r2SCAN run on orthorhombic GaIrMg (Fdd2) finished: E_form = -0.5 eV per atom
r2SCAN run on monoclinic Br₆TaTe₂ (C2/m) finished: E_form = -0.8 eV per atom
r2SCAN run on cubic BiK₃ finished: E_form = -0.5 eV per atom; vs experimental value: BiK3 (P63/mmc): formation enthalpy = -226.5 kJ/mol, or -0.5869 eV/atom
r2SCAN run on hexagonal Gd₂OsRu₃ (P6₃/mmc) finished: E_form = -0.2 eV per atom
r2SCAN+rVV10 run on orthorhombic RaSc₂Se₄ (Pnma) finished: E_form = -2.1 eV per atom
r2SCAN+U run on monoclinic CoFeO₄Si (Cc) finished: E_form = -2.1 eV per atom
r2SCAN run on monoclinic BiRh₂Sb (P2₁/m), no spin finished: E_form = -0.4 eV per atom
HSE06+D3 run on monoclinic Cs₅F₅O₂ (C2/m) finished: E_form = -2.3 eV per atom
r2SCAN run on tetragonal Bi₃CaLi₅Yb (I4mm) finished: E_form = -0.8 eV per atom
r2SCAN+U run on orthorhombic FeO₄P (Pbca) finished: E_form = -2.2 eV per atom; vs experimental value: FeO4P (heterosite, Pnma): formation enthalpy = -299.6 kcal/mol
r2SCAN run on tetragonal BrNaO₄ (I4₁/a) finished: E_form = -0.3 eV per atom
r2SCAN+U run on orthorhombic F₄RbTi (Cmcm) finished: E_form = -3.5 eV per atom
r2SCAN run on orthorhombic B₄CrY (Cmmm), no spin finished: E_form = -0.7 eV per atom
r2SCAN run on tetragonal CuMn₂O₄ (P4₁22) finished: E_form = -1.7 eV per atom
r2SCAN+rVV10 run on MnSnSe2Cl (C2/m) finished: E_form = -0.9 eV per atom
r2SCAN+rVV10 run on tetragonal Ba₂MnO₄ (I4/mmm) finished: E_form = -2.7 eV per atom
r2SCAN+D4 run on orthorhombic Ag₂HgS₂ (Pnnm) finished: E_form = -0.1 eV per atom
PBE run on cubic GaLiRh₂ (Fm3̄m) finished: E_form = -0.5 eV per atom
r2SCAN run on monoclinic AgCuF₆Rb (C2/c) finished: E_form = -1.9 eV per atom
r2SCAN run on triclinic Cu₃Mg₂O₆ (P1) finished: E_form = -1.5 eV per atom
r2SCAN+rVV10 run on orthorhombic BiClMgO₂ (Amm2) finished: E_form = -2.0 eV per atom
r2SCAN run on rhombohedral InNiO₆Sr₃ (R3̄c) finished: E_form = -2.4 eV per atom
r2SCAN run on triclinic Mn₂SSe₂ (P1̄) finished: E_form = -0.8 eV per atom
r2SCAN+rVV10 run on HgBr2 (Cmc21) finished: E_form = -0.5 eV per atom; vs experimental value: formation enthalpy = -170.7 kJ/mol, or -0.5897 eV/atom (298 K)
r2SCAN run on Y3Co13B2 (P6/mmm) finished: E_form = -0.2 eV per atom
HSEsol run on orthorhombic K₂P₂Si (Ibam) finished: E_form = -0.5 eV per atom
r2SCAN run on cubic NaO₄Pt₃ (Pm3̄n) finished: E_form = -0.9 eV per atom
r2SCAN+rVV10 run on monoclinic I₈In₂Pt (C2/m) finished: E_form = -0.4 eV per atom
r2SCAN run on alpha-CrCsI₃ finished: E_form = -1.1 eV per atom
PBE run on CaGe(BO3)2 (R-3) finished: E_form = -2.4 eV per atom
r2SCAN run on cubic Al₃Li₂Zn₃ (F4̄3m) finished: E_form = 0.1 eV per atom
r2SCAN+rVV10 run on monoclinic Cl₆GeH₂Si (Cm) finished: E_form = -1.0 eV per atom